Simulation summary

[r2SCAN, for one domain at 0 K] Ti3NbB3O13 in R3: unsigned longitudinal piezoelectric modulus d in the c direction = 0.5 pC/N
[PBEsol+U, for one domain at 0 K] Nb₃FeBa₂Rb₂O₁₂ in R3m, rhombohedral: unsigned longitudinal piezoelectric modulus d in the c direction = 18.2 pC/N
[r2SCAN, for one domain at 0 K] Ga₇Y₂La₅O₂₁ in R3, rhombohedral: unsigned longitudinal piezoelectric modulus d in the c direction = 12.2 pC/N
[r2SCAN, for one domain at 0 K] Al₃ScN₄ in Pmn2₁, orthorhombic: unsigned longitudinal piezoelectric modulus d in the c direction = 11.9 pC/N
[r2SCAN, for one domain at 0 K] wurtzite copper monochloride in P6₃mc, hexagonal: unsigned longitudinal piezoelectric modulus d in the c direction = 16.7 pC/N
[r2SCAN, for one domain at 0 K] MgCuNaSiS₄ in Pc, monoclinic: unsigned longitudinal piezoelectric modulus d in the c direction = 11.0 pC/N
[r2SCAN+U, for one domain at 0 K] iron orthotantalate in I4₁md, tetragonal: unsigned longitudinal piezoelectric modulus d in the c direction = 1.4 pC/N
[r2SCAN, for one domain at 0 K] wurtzite zinc monoxide: unsigned longitudinal piezoelectric modulus d in the c direction = 11.9 pC/N
[r2SCAN, for one domain at 0 K] lithium metaborate in I-42d, tetragonal: unsigned longitudinal piezoelectric modulus d in the c direction = 0.0 pC/N
[r2SCAN, for one domain at 0 K] Zn₃Li₅NaS₆ in P31m, trigonal: unsigned longitudinal piezoelectric modulus d in the c direction = 15.4 pC/N
[r2SCAN, for one domain at 0 K] AlCdCaKS₄ in Pc, monoclinic: unsigned longitudinal piezoelectric modulus d in the c direction = 61.2 pC/N
[r2SCAN, for one domain at 0 K] rhombohedral BaTiO3 in R3m: unsigned longitudinal piezoelectric modulus d in the c direction = 12.8 pC/N
[r2SCAN, for one domain at 0 K] LaAl2N3 in Cmc21: unsigned longitudinal piezoelectric modulus d in the c direction = 0.6 pC/N
[r2SCAN, for one domain at 0 K] Al₃MgGeN₅ in Pmn2₁, orthorhombic: unsigned longitudinal piezoelectric modulus d in the c direction = 5.1 pC/N
[r2SCAN+U+rVV10, for one domain at 0 K] Ca2FeTaO6 in R3: unsigned longitudinal piezoelectric modulus d in the c direction = 31.2 pC/N
[r2SCAN, for one domain at 0 K] Na3PO4 in Pmn21: unsigned longitudinal piezoelectric modulus d in the c direction = 12.8 pC/N
[r2SCAN, for one domain at 0 K] AlZnLiS₃ in Cc, monoclinic: unsigned longitudinal piezoelectric modulus d in the c direction = 3.7 pC/N
[r2SCAN, for one domain at 0 K] wurtzite beryllium monoxide in P6₃mc, hexagonal: unsigned longitudinal piezoelectric modulus d in the c direction = 0.6 pC/N
[r2SCAN, for one domain at 0 K] GaMgBaNaSe₄ in I-4, tetragonal: unsigned longitudinal piezoelectric modulus d in the c direction = 0.0 pC/N
[r2SCAN+rVV10, for one domain at 0 K] MgTeS₃ in P6₃, hexagonal: unsigned longitudinal piezoelectric modulus d in the c direction = 16.6 pC/N
[r2SCAN, for one domain at 0 K] AlScN₂ in Pna2₁, orthorhombic: unsigned longitudinal piezoelectric modulus d in the c direction = 46.3 pC/N
[r2SCAN+U, for one domain at 0 K] terbium orthoferrite in R3c, rhombohedral: unsigned longitudinal piezoelectric modulus d in the c direction = 23.9 pC/N
[r2SCAN, for one domain at 0 K] BeGaHfN3 in Cc: unsigned longitudinal piezoelectric modulus d in the c direction = 17.0 pC/N
[r2SCAN+U, for one domain at 0 K] KFeO2 in Pna21: unsigned longitudinal piezoelectric modulus d in the c direction = 11.2 pC/N